According to ωB97X-D3(BJ), gas-phase ligand exchange between NiHCl and BH3 to form NiH2 and BH2Cl (remark: a ground state's spin is unsure) has a Ni–H internuclear separation for the new bond in the first-listed product of 1.54 Å, a Mayer's bond order for the new nickel-hydrogen bond in the first-listed product of 0.93 and a Hirshfeld stockholder charge on the first product's nickel atom of 0.29 e.